DFT results

With HSE06, we obtain for P_O (next to 1 Nb) in Li2TaNbO6 [Pmm2, No. 25] (site fraction 1/18) (remark: doubtful: it includes the strain energy of another functional's geometry) a ΔE_sub of 6.6 eV. With r2SCAN, we obtain for neutral Pd_Cu in Sr2PdCuAs2 [P-6m2, No. 187] (24 atoms/cell) (remark: doubtful) an electronic density of states near the Fermi level (within about 0.4 eV) of 0.376 states/eV per atom. Calculations on Sb_Al in TiCu2Al [Fm-3m, No. 225] (site fraction 1/8) with LDA (VWN) yield an electronic density of states near the Fermi level (within about 0.4 eV) of 0.517 states/eV per atom. With PBEsol, we obtain for Al_Ga in Mg2RhGa [P6_3/mmc, No. 194] (site fraction 1/8) an electronic density of states near the Fermi level (within about 0.4 eV) of 0.517 states/eV per atom. Calculations on the (11-20) surface of BaSrO2 [P-6m2] (3.6 Å film) with r2SCAN yield a computed bandgap of 1.2 eV. With PBEsol, we obtain for a neutral H interstitial in Zr8C4O3 [C2/m] (30-atom cell) an electronic density of states near the Fermi level (within about 0.4 eV) of 0.349 states/eV per atom. Calculations on NaO4I [C2/c, No. 15] with LDA yield a computed widest DOS gap near the Fermi level E_F of 2.085 eV and a computed electronic gap between occupied and empty levels of 2.085 eV. With BEEF-vdW, we obtain for Nb3V5Pd [Imm2, No. 44] an average volume per atom of 15 Å³/atom. Calculations on TiGa3O6 [R3, No. 146] with rMS-RPBEl (remark: doubtful: it includes the strain energy of another functional's geometry) yield a formation energy referenced to the R-3c phases of Ga2O3 and Ti2O3 of 58.40 meV per atom. Calculations on the (100) surface of Zr2ZnN [Cmcm] (6.5 Å film) with PBEsol (remark: doubtful: the cells may differ in a second way, such as a distortion that only some of them made, so their differences needn't come from the stated change) yield an electronic density of states near the Fermi level (within about 0.2 eV) of 0.734 states/eV per atom. With rVV10, we obtain for neutral V_Mo in TiMoB4 [P6/mmm, No. 191] (24-atom supercell, elemental reference states) (remark: doubtful: it includes the strain energy of another functional's geometry) a defect formation energy of 0.5 eV. Calculations on the (001) surface of Nb2Mo [I4/mmm] (14.6 Å film) with MS-B86bl (remark: doubtful: it includes the strain energy of another functional's geometry) yield a surface energy per unit area of 2.7 J/m^2.